Simulation summary

When titanium on the hafnium site next to magnesium on the hafnium site ($\mathrm{Ti_{Hf}}$–$\mathrm{Mg_{Hf}}$) in monoclinic HfO$_{2}$ in P2$_{1}$/c, #14 (charge -1, spin 1/2, about C1 symmetry, nucleus: O with 1 Mg at 2.16 Å and 2 Hf at 2.17 to 2.23 Å, with the most spin) is calculated with DD-PBE0 on HSE06 geometries (remark: this charge is never the stable one), the ¹⁷O hyperfine coupling (A$_{xx}$ + A$_{yy}$ + A$_{zz}$)/3 is -42.3 MHz, the axial component of the ¹⁷O hyperfine tensor, (A∥ − A$_{iso}$)/2 is -124 MHz, the ¹⁷O NQCC is -14.5 MHz and the Voronoi spin population of the atom is 0.837 electrons.